Computed values

Within DFT (r2SCAN), Mo3S4 (space group R-3) is found to have a square root of the per-axis mean-square displacement (MSD) of Mo at 0 K of 0.035 Å and a square root of the per-axis mean-square displacement (MSD) of S at 0 K of 0.048 Å. antifluorite Rb2O (space group Fm-3m) was studied in r2SCAN+rVV10, where its square root of the per-axis mean-square displacement (MSD) of Rb at 0 K equals 0.052 Å and its square root of the per-axis mean-square displacement (MSD) of O at 0 K equals 0.076 Å. Within DFT (r2SCAN), Ca4RhO6 (space group R-3c) is found to have a square root of the per-axis mean-square displacement (MSD) of Ca at 0 K of 0.047 Å, a square root of the per-axis mean-square displacement (MSD) of Rh at 0 K of 0.030 Å and a square root of the per-axis mean-square displacement (MSD) of O at 0 K of 0.058 Å. BaGa2Te2Se2 (space group Cccm) was studied in r2SCAN+rVV10, where its square root of the per-axis mean-square displacement (MSD) of Ba at 0 K equals 0.044 Å, its square root of the per-axis mean-square displacement (MSD) of Ga at 0 K equals 0.046 Å, its square root of the per-axis mean-square displacement (MSD) of Te at 0 K equals 0.042 Å and its square root of the per-axis mean-square displacement (MSD) of Se at 0 K equals 0.047 Å.